optB88-vdW gives InGa4PAs4 in #160 (remark: doubtful: it includes the strain energy of another functional's geometry) a formation energy from the elements of -0.29 eV per atom.

DFT (r2SCAN) gives anti-B-sesquioxide-type Mg3N2 a formation energy from the elements of -0.83 eV per atom. Experimentally, Mg3N2 (Ia-3) has a formation enthalpy of -463.2 kJ/mol (298 K).

SevenNet-0 (machine-learned potential) predicts that MgCdSn2P2As2 in #1 has a formation energy from the elements of -0.23 eV per atom.

r2SCAN+SOC predicts that Ta2Ge (tantalum germanide) in #140 has a formation energy from the elements of -0.35 eV per atom.

RPA@r2SCAN predicts that Bi2Se3 (bismuth selenide) in #164 has a formation energy from the elements of -0.40 eV per atom. When Bi2Se3 (R-3m) is measured, the formation enthalpy is -33.5 kcal/mol (298 K, high-temperature calorimetry).

DFT (r2SCAN) predicts that CuZr2As3 in P-4m2 has a formation energy from the elements of -0.82 eV per atom.

rev-vdW-DF2 gives intermetallic BaIrGa2 in #166 (remark: doubtful: it includes the strain energy of another functional's geometry) a formation energy from the elements of -0.50 eV per atom.

DFT (LDA) predicts that NiGe2 (nickel germanide) in #58 has a formation energy from the elements of -0.21 eV per atom.

DFT (PBEsol) gives intermetallic TiRh4 in #87 a formation energy from the elements of -0.45 eV per atom.

hybrid DFT (HSE06) gives CuC2N2S2 in #2 (remark: doubtful: it includes the strain energy of another functional's geometry) a formation energy from the elements of 0.27 eV per atom.

PET-OMAD-S+D3(BJ) (machine-learned potential) gives ZnSiN2 in #160 a formation energy from the elements of -0.69 eV per atom.

MS2 gives Al5N2As3 in #44 (remark: doubtful: it includes the strain energy of another functional's geometry) a formation energy from the elements of -0.72 eV per atom.

vdW-DF-cx predicts that intermetallic Hf4PdCu in #123 has a formation energy from the elements of -0.34 eV per atom.

PET-OMat-S (machine-learned potential) predicts that Mg4SSe2Te in #160 has a formation energy from the elements of -1.17 eV per atom.

hybrid DFT (HSE06) gives Ca2WO5 (calcium tungsten oxide) in #15 a formation energy from the elements of -2.73 eV per atom.

DFT (r2SCAN) predicts that BePb4S5 (beryllium lead sulfide) in #71 has a formation energy from the elements of -0.54 eV per atom.